Compound & Functional & Remark & Segregation energy, E$_{seg}$, with respect to the most stable bulk site in Cu (negative for attraction) [eV] \\
\hline
Cl diffusion along the Σ17 (410)[001] symmetric tilt grain boundary in fcc Cu & RPBE & the same calculation in r2SCAN missed its lab check & -1.39 \\